Sc2STe2 (Cm), sheet, thickness of 2 layers
functional: r2SCAN+D3(BJ)
calculated band gap: 0.29 eV